4-atom Bi cluster on the Ir(111) surface, not reacted with the substrate / PBEsol (remark: the same calculation in r2SCAN+rVV10 missed its lab check) / energy of the non-flat (heaped or upright) geometry referenced to the flat-lying geometry: 2.94 eV
Nb_2 cluster on 1L-WS₂, not reacted with the substrate / PBEsol (remark: the same calculation in r2SCAN+rVV10 missed its lab check) / energy of the non-flat (heaped or upright) geometry referenced to the flat-lying geometry: 1.42 eV